Pd_n (n = 6) on O-precovered W(110) (½ ML O in threefold hollows, 2×1 periodicity), lowest form found, unreacted with the surface by DFT (PBEsol) (remark: the same calculation in r2SCAN+rVV10 missed its lab check; a larger cell may hold a lower, longer shape; rests on an intact structure that is metastable against reacting with the surface; the flat form isn't level) → energy to detach one atom as an isolated adatom 0.07 eV, energy to split into adsorbed clusters of 4 and 2 atoms -0.46 eV, energy to split into adsorbed clusters of 3 and 3 atoms -2.19 eV
4-atom Co cluster on the hydroxylated m-HfO$_2$ (-111) surface, with terminal and bridging OH coverages of 2.3 and 2.3 nm⁻², lowest form found, unreacted with the surface by DFT (PBEsol) (remark: the same calculation in r2SCAN+rVV10 missed its lab check; rests on an intact structure that is metastable against reacting with the surface) → energy to detach one atom as an isolated adatom 1.21 eV
5-atom Co cluster on the bare, p(2×2)-reconstructed Si(100) surface with buckled dimers, lowest form found, unreacted with the surface by rev-vdW-DF2 (remark: the same calculation in r2SCAN+rVV10 missed its lab check; an atom lies within the surface; may include a change of the surface itself; the intact adatom is only metastable; rests on an intact structure that is metastable against reacting with the surface) → energy to detach one atom as an isolated adatom 0.07 eV